DFT results

Within PBE, ScRh (B₂) with Rh richness of 1 is found to have an averaged work function of 3.80 eV.
the L1_2 phase of Ga₃Sc with Sc richness equal to 0.2 was studied in PBE, where its averaged work function equals 4.24 eV and its average surface stress equals 1.91 N/m.